Mn2AcSr3O8 [#38] by r2SCAN+U => formation energy -2.91 eV per atom